formula & system & theory & remark & effective correlation energy U for defect charge q = +1 [eV] \\
\hline
V_O near the a-Al₂O₃/β-Ga₂O₃(2̄01) interface & 1.1 Å into the amorphous Al2O3 from interface 1, at a site bonded to 3 Al & HSE06 & one site in one model; not converged with the cell's size; a lower structure may be missing; this method missed its lab check & -0.50 \\